Computed values

DSH gives full-Heusler TiFe2Ge (Fm-3m) a computed smallest direct gap of 2.626 eV. r²SCAN gives BeZn3S2Se2 (Cmm2) (+1% biaxial strain in the (001) plane) an energy relative to the unstrained cell of 1.243 meV/atom and a mean in-plane stress, positive in tension of 1.000 GPa. GGA-PBEsol gives PdNiSi (P4/nmm) an energy of formation of -0.7 eV/atom. r²SCAN predicts that A15 Ta3Pt has a volume of 17 Å³/atom. In experiments on AuSn (P63/mmc), the resistivity is 11.1 μΩ cm (298 K). r²SCAN gives NiAs-type AuSn a phonon-limited resistivity at 300 K of 12 μΩ cm. GGA-PBEsol predicts that Ba2Rh2Zn (R-3m) has an energy of formation of -0.3 eV/atom. RPA@r²SCAN predicts that Ru5PtAl6 (C2/m) has an energy of formation of -0.8 eV/atom. PET-OMat-S (machine-learned potential) predicts that Ga4As2BiP (I-4) (-0.8% biaxial strain in the (110) plane) has a lowest optical phonon at the zone centre (negative if imaginary) of 61.40 cm⁻¹.